DFT results

When a 2D form of BN (No. 187) (1 layer) is calculated with DFT (LDA), the ionization energy is 6.14 eV.

When a 2D form of HfSSe (No. 156) (2 layers) is calculated with HSE06@PBE, the ionization energy is 6.13 eV.

When a (11-20) slab of anti-CdCl2-type Cs2O (18.6 Å film) is calculated with DFT (r2SCAN), the ionization energy is 2.11 eV.

When a thin (11-20)-oriented layer of AlGa2P2Sb (about 8 Å thick (on the ordered crystal's own axes)) is calculated with DFT-PBE, the ionization energy is 4.86 eV.

When a (110) film of SnO2 (about 7 Å thick, with Hf for the outermost Sn) is calculated with TPSS, the ionization energy is 6.07 eV.

When a (110) slab of SnPb2Se2Te (No. 139) (9.2 Å film) is calculated with DFT-PBE, the ionization energy is 3.93 eV.

We ran DFT (r2SCAN) on the (11-20) surface of InAlO3 (R3m) (11.4 Å film) and found that its ionization energy is 6.64 eV.

As measured, Te (P3121) has an ionisation energy of 4.9 eV (photoemission threshold). When a (0001) slab of t-Te (6.0 Å film) is calculated with hybrid DFT (HSE06), the ionization energy is 5.94 eV.